Simulation summary

[r²SCAN] MnPO₄·6H₂O (#1) (remark: the magnetic order is undecided): net spin moment = 0.17 μB/atom
[r2SCAN+rVV10] KZnBi₂ (#139): net spin moment = 0.00 μB/atom
[r²SCAN] W₂InC (#194): net spin moment = 0.00 μB/atom
[HSE06+D3] BiInS₃ (#62): net spin moment = 0.00 μB/atom
[PBE] Li₂BeSi (#216): net spin moment = 0.00 μB/atom
[r2SCAN+U] FeF₂ (#122): net spin moment = 0.00 μB/atom; vs experiment: FeF2 (amorphous): saturation moment per atom 1.3 μB (film, approximate; saturated at high field, below 21 K, magnetization)
[PBE] trirutile V₂WO₆: net spin moment = 0.00 μB/atom
[PBE] U4Ge2C3 (P4/mmm): net spin moment = 0.00 μB/atom